## WCs₂OF₅ (I4mm)
hybrid DFT (HSE06) results
sizes of the largest moments within atomic spheres (W): 0.36 μB

## CaCo₃Rh₄O₁₂ (calcium cobalt rhodium oxide) (Im3̄)
hybrid DFT (HSE06) results
sizes of the largest moments within atomic spheres (Co): 1.78 μB
sizes of the largest moments within atomic spheres (Rh): 0.14 μB
sizes of the largest moments within atomic spheres (O): 0.10 μB

## Tl2CuCl2F2 (Cmce)
hybrid DFT (HSE06) results
sizes of the largest moments within atomic spheres (Cu): 0.74 μB

## BaMnVF₇ (barium manganese vanadium fluoride) (C2/c)
hybrid DFT (HSE06) results
sizes of the largest moments within atomic spheres (Mn): 4.18 μB
sizes of the largest moments within atomic spheres (V): 1.59 μB

## Bi₆VO₁₆P₂ (C2)
hybrid DFT (HSE06) results
sizes of the largest moments within atomic spheres (V): 0.78 μB

## YI₂ (yttrium iodide) (R3m)
hybrid DFT (HSE06) results
sizes of the largest moments within atomic spheres (Y): 0.37 μB

## TiVCl₆ (titanium vanadium chloride) (P3̄1m)
hybrid DFT (HSE06) results
sizes of the largest moments within atomic spheres (V): 2.24 μB

## Na₃MnIn₃O₈ (sodium manganese indium oxide) (R3̄m)
hybrid DFT (HSE06) results
sizes of the largest moments within atomic spheres (Mn): 2.77 μB

## MgMnO₂ (magnesium manganese oxide) (P2₁/m)
hybrid DFT (HSE06) results
sizes of the largest moments within atomic spheres (Mn): 4.23 μB

## RbHgGa₂I₈ (rubidium mercury gallium iodide) (P3̄)
hybrid DFT (HSE06) results
sizes of the largest moments within atomic spheres (Hg): 0.36 μB

## BaMn₃C₄O₁₂ (R32)
hybrid DFT (HSE06) results
sizes of the largest moments within atomic spheres (Mn): 4.25 μB

## K3Re2OBr10 (I422)
hybrid DFT (HSE06) results
sizes of the largest moments within atomic spheres (Re): 0.95 μB
sizes of the largest moments within atomic spheres (O): 0.15 μB

## CuMg₃₁O₃₂ (copper magnesium oxide) (Pm3̄m)
hybrid DFT (HSE06) results
sizes of the largest moments within atomic spheres (Cu): 0.77 μB

## Ba4CaMn2MoO12 (R3m)
hybrid DFT (HSE06) results
sizes of the largest moments within atomic spheres (Mn): 2.57 μB

## Ca₂PdScO₆ (calcium palladium scandium oxide) (P2₁/c)
hybrid DFT (HSE06) results
sizes of the largest moments within atomic spheres (Pd): 0.32 μB
sizes of the largest moments within atomic spheres (O): 0.14 μB

## CeHoEr₂N₄ (cerium holmium erbium nitride) (P2/m)
hybrid DFT (HSE06) results
remark: 4f moments left out
sizes of the largest moments within atomic spheres (Ce): 0.74 μB

## CsTl₂V₃F₁₂ (cesium thallium vanadium fluoride) (R3̄m)
hybrid DFT (HSE06) results
sizes of the largest moments within atomic spheres (V): 1.52 μB

## V(C₄O₄)(OH)·3H₂O (P1̄)
hybrid DFT (HSE06) results
sizes of the largest moments within atomic spheres (V): 1.55 μB

## RbAgNiCl₆ (rubidium silver nickel chloride) (P312)
hybrid DFT (HSE06) results
sizes of the largest moments within atomic spheres (Ni): 1.69 μB
sizes of the largest moments within atomic spheres (Ag): 0.63 μB
sizes of the largest moments within atomic spheres (Cl): 0.23 μB

## CaNbF6 (P-1)
hybrid DFT (HSE06) results
sizes of the largest moments within atomic spheres (Nb): 0.50 μB

## Ag3(PO4)2 (P21/c)
hybrid DFT (HSE06) results
sizes of the largest moments within atomic spheres (Ag): 0.54 μB
sizes of the largest moments within atomic spheres (O): 0.14 μB

## ZnNiScO₄ (zinc nickel scandium oxide) (C2/c)
hybrid DFT (HSE06) results
sizes of the largest moments within atomic spheres (Ni): 0.93 μB
sizes of the largest moments within atomic spheres (O): 0.10 μB

## Na₄FeRhO₆ (sodium iron rhodium oxide) (C2)
hybrid DFT (HSE06) results
sizes of the largest moments within atomic spheres (Fe): 4.03 μB
sizes of the largest moments within atomic spheres (Rh): 1.04 μB

## Cs₃BiF₇ (cesium bismuth fluoride) (Cm)
hybrid DFT (HSE06) results
sizes of the largest moments within atomic spheres (Bi): 0.16 μB
sizes of the largest moments within atomic spheres (F): 0.11 μB